trigonal yttrium aluminum germanide YAl2Ge2 (P-3m1, no. 164) by DFT-PBEsol => density of states within about 0.4 eV of the Fermi level 0.293 states/eV per atom
hexagonal Ta4Nb2C3N3 (P-62m, no. 189), 1 + 1 superlattice by r2SCAN+rVV10 => density of states within about 0.4 eV of the Fermi level 0.477 states/eV per atom
Cu (Fm-3m) by RPBE => density of states within about 0.4 eV of the Fermi level 0.293 states/eV per atom, Drude plasma energy (mean over directions) 9.068 eV, resistivity times mean free path, ρλ (mean over directions) 6.791 10⁻¹⁶ Ω m²; vs lab value: plasma energy = 9.04 eV (unscreened Drude value)
hexagonal tantalum molybdenum tungsten nitride Ta2MoWN4 (P-6m2, no. 187), 2 + 2 superlattice by DFT (r2SCAN) => density of states within about 0.4 eV of the Fermi level 0.395 states/eV per atom
hexagonal intermetallic PdPtAu2 (P-6m2, no. 187), 4 + 4 superlattice by AM05 => density of states within about 0.4 eV of the Fermi level 0.613 states/eV per atom
monoclinic iron cobalt nickel boride Fe2CoNiB4 (Pm, no. 6), 2 + 2 superlattice by DFT-PBE => density of states within about 0.4 eV of the Fermi level 0.589 states/eV per atom, largest spin moment on one atom 0.911 μB
monoclinic NbWS2Se2 (Pm, no. 6) by rev-vdW-DF2 => density of states within about 0.4 eV of the Fermi level 0.442 states/eV per atom
PdSnTe2 (P21/m) by DFT-PBEsol => density of states within about 0.4 eV of the Fermi level 0.431 states/eV per atom
tetragonal nickel gallium germanide Ni6GaGe (P4/mmm, no. 123), 1 + 1 superlattice by DFT (LDA) (remark: doubtful) => density of states within about 0.4 eV of the Fermi level 0.795 states/eV per atom
α-MoSi2 by DFT-PBE => density of states within about 0.4 eV of the Fermi level 0.125 states/eV per atom
monoclinic PdPtGeSi (Pm, no. 6), 1 + 1 superlattice by DFT (LDA) => density of states within about 0.4 eV of the Fermi level 0.266 states/eV per atom
orthorhombic HfScV2Al4Sb4 (C222, no. 21), 2 + 2 superlattice by DFT (LDA) => density of states within about 0.4 eV of the Fermi level 0.528 states/eV per atom
RuRhNi2 (P3m1) by DFT-PBE => density of states within about 0.4 eV of the Fermi level 1.527 states/eV per atom, spin polarisation near the Fermi level -13.28 %, largest spin moment on one atom 0.350 μB
trigonal ordered Ta0.5Nb0.5C (P321, no. 150) by DFT-PBEsol => density of states within about 0.4 eV of the Fermi level 0.568 states/eV per atom
monoclinic AlInGa2N2As2 (Pc, no. 7), 2 + 2 superlattice by DFT-PBE => density of states within about 0.4 eV of the Fermi level 0.139 states/eV per atom
MnP-type PdGe (Pnma) by vdW-DF-cx => density of states within about 0.4 eV of the Fermi level 0.278 states/eV per atom
orthorhombic tungsten aluminum boride WAlB (Cmcm, no. 63) by r2SCAN+rVV10 => density of states within about 0.4 eV of the Fermi level 0.191 states/eV per atom
monoclinic Ga4PAsBiSb (Cm, no. 8), 1 + 1 superlattice by DFT-PBEsol => density of states within about 0.4 eV of the Fermi level 0.094 states/eV per atom
hexagonal hafnium zirconium tungsten nitride HfZrW2N4 (P-6m2, no. 187), 1 + 1 superlattice by DFT-PBEsol => density of states within about 0.4 eV of the Fermi level 0.193 states/eV per atom
monoclinic InGaNAs (Pm, no. 6), 1 + 1 superlattice by DFT-PBEsol => density of states within about 0.4 eV of the Fermi level 0.180 states/eV per atom
tetragonal cobalt nickel silicide CoNiSi4 (P4/nmm, no. 129), 2 + 2 superlattice by DFT (r2SCAN) => density of states within about 0.4 eV of the Fermi level 0.177 states/eV per atom
rhombohedral bismuth iron ruthenium oxide Bi2FeRuO6 (R3, no. 146), 1 + 1 superlattice by revTPSS => density of states within about 0.4 eV of the Fermi level 0.633 states/eV per atom, spin polarisation near the Fermi level 4.29 %, largest spin moment on one atom 3.748 μB
monoclinic CoNiGeSi (Pm, no. 6) by vdW-DF-C09 => density of states within about 0.4 eV of the Fermi level 0.386 states/eV per atom
hexagonal ordered NiSe0.5S0.5 (P-6m2, no. 187), 1 + 1 superlattice by RPBE => density of states within about 0.4 eV of the Fermi level 0.792 states/eV per atom